Within r²SCAN, intermetallic Ba3Ag3In2 [Cmcm] is found to have a mean Bader charge on barium atoms of 1.14 e, a mean Bader charge on silver atoms of -0.87 e and a mean Bader charge on indium atoms of -0.39 e. KCo2SbCl8 [R-3] was studied in r2SCAN+U+rVV10, where its mean Bader charge on potassium atoms equals 0.91 e, its mean Bader charge on cobalt atoms equals 1.22 e, its mean Bader charge on antimony atoms equals 1.72 e and its mean Bader charge on chlorine atoms equals -0.63 e.